At the LAK on r2SCAN geometries level, an O atom (bonded to 2 In, 1 Ga and 1 Zn; to 1 In, 1 Ga and 1 Zn without the defect; 2.61 Å from the defect) at an O vacancy holding one H (charge +1; as H on metal; the missing O was bonded to 2 In and 1 Zn; nearest metals In at 2.1 Å, In at 2.1 Å, Zn at 2.3 Å, Ga at 2.9 Å and Zn at 3.1 Å) in amorphous InGaZnO4 (remark: such values missed their lab check; a learned potential made the glass; the structure isn't a minimum in HSE06) shows a C_Q (e²qQ/h) of ¹⁷O of 2.17 MHz. According to HSE06 on r2SCAN geometries, an O atom (bonded to 1 In and 2 Ga; 3.98 Å from the defect) at interstitial H (charge -1; as a hydroxyl; nearest metals In at 2.4 Å, In at 2.5 Å, Ga at 2.8 Å, In at 2.9 Å and In at 3.0 Å) in amorphous InGaO_x (In/Ga = 1/1) (remark: such values missed their lab check; a learned potential made the glass; it may ionize in a larger cell; metals trap two of the electrons, and in HSE06 such forms are almost never as stable as charge +1; includes a lasting rearrangement of the glass) has a C_Q (e²qQ/h) of ¹⁷O of 6.75 MHz. At the LAK on r2SCAN geometries level, an O atom (bonded to 2 Ga and 1 Zn; to 3 Ga and 1 Zn without the defect; 3.04 Å from the defect) at interstitial H (charge +1; as a hydroxyl; nearest metals Ga at 2.3 Å, Zn at 2.4 Å, Ga at 2.5 Å, Zn at 2.7 Å and Ga at 2.9 Å) in amorphous In-Ga-Zn oxide (In:Ga:Zn = 1:2:1) (remark: such values missed their lab check; a learned potential made the glass) shows a C_Q (e²qQ/h) of ¹⁷O of 2.65 MHz.